Computed values

Within HSE, NaBe2(BO3)F2 [C2] is found to have a calculated minimum direct energy gap of 8.15 eV.

Within r²SCAN, 4H hexagonal perovskite RhBaO<sub>3</sub> (remark: the crystal is unstable) is found to have an energy cost of O<sub>2</sub> loss of 1.84 eV per molecule.